Simulation summary

Q: What does RPBE//rev-vdW-DF2 give for a hexagonal MoSi2(10-11) slab with a layer of C adatoms on its Si-terminated surface (1.07 nm² cell) (remark: not checked against measurements)?
A: The mean formation energy per adsorbate at 0.9 per nm², against CH4(g) and H2(g) is 1.94 eV.

Task: estimate the rev-vdW-DF2//r2SCAN+rVV10 result for the reaction Hf(C2H5)4* → Hf vacancy + Hf(C2H5)4(g) at a top Hf atom (originally bonded to 5 F and 1 O) on amorphous-phase HfO2, θ(F) = 6.7 nm⁻² (1.19 nm² cell) (remark: not checked against measurements; a state may be metastable; one patch of a glass that a learned potential made; the surface is metastable, as it has a lower form).
Answer: energy cost of releasing the etch product from the surface into the gas phase 2.29 eV

Task: estimate the transition-state theory on r2SCAN+rVV10 result for the reaction H2 → H* + H* on W(110) surface covered by half a monolayer of oxygen on triply coordinated sites in a (2×1) pattern (1.13 nm² cell, gas at 10 Pa) (remark: this method missed its lab check on barriers; the saddle may be that of another motion; with estimated vibrations).
Answer: activation energy of the reaction from the adsorbed state, from the local Arrhenius slope at 250 °C 0.06 eV, log10 of the prefactor of the reaction from the adsorbed state in s⁻¹ at 250 °C 10.4, log10(k/s⁻¹) from the adsorbed state at 250 °C 9.8, log10 of the reverse rate constant in s⁻¹ at 250 °C 3.2 and lg of the reactive collision probability at the surface at 250 °C -1.9

Q: What does PBE0-D3(BJ) give for the gas-phase reaction ReI → Re + I (remark: a ground state's spin is unsure)?
A: The DH_298 (bond dissociation enthalpy) is 223.1 kJ mol⁻¹ and the ΔS of reaction at T = 298 K and p = 1 bar is 81 J/(mol K).

Task: estimate the a mean-field microkinetic model on r2SCAN+rVV10//rev-vdW-DF2 (worse than guessing on published processes) result for thermal ALD of Al3Ti on Al-terminated Al3Ti(110) from Ti(N(CH3)2)2Cl2, then Al(N(CH3)2)3, then H2 (doses: 10 Pa for 2 s then 100 Pa for 10 s then 100 Pa for 10 s, with 5 s purges) (remark: this model missed its lab check; growth from the precursor alone may be false; the model has no sink for the precursor's carbon, so any that stays limits growth; saturation is unsure, as dense layers rebuild the surface; no growth of Al3Ti, with solid TiC favoured; that may be false, as this functional puts deposition too far uphill).
Answer: net Al loading per cycle at T = 100 °C 0.00 atoms/nm² and net Ti loading per cycle at T = 100 °C 0.00 atoms/nm²

Task: estimate the ωB97M-V//ωB97X-D3(BJ) result for the process CaBr2(g) + e⁻ → CaBr(g) + Br⁺(g) + 2e⁻ (remark: not checked against measurements).
Answer: thermodynamic threshold (T = 0 K) 16.08 eV

Task: estimate the rev-vdW-DF2 result for the band of the O-H stretch of weakly hydrogen-bonded OH bonded to Hf and Si (one mode per cell) at the reacting site after the step O-HfCl3* + H2S → O-HfCl2(SH)* + HCl (earlier: HfCl4 binds at O-H and loses Cl as HCl) on α-cristobalite SiO2(101) with 4.9 single silanols per nm² (1.6 nm² cell) (remark: not checked against measurements; the product may have lower forms).
Answer: integrated IR absorption intensity per cell, polarised along the surface normal 0.0 km/mol

Task: estimate the LAK on r2SCAN geometries result for a Ga atom (bonded to 4 O at 1.83 to 1.87 Å) in amorphous In-Ga-Zn-O (In:Ga:Zn = 1:3:2) (defect-free, quenched sample 4) (remark: such values missed their lab check; a learned potential made the glass).
Answer: ⁷¹Ga quadrupolar coupling constant C_Q -12.6 MHz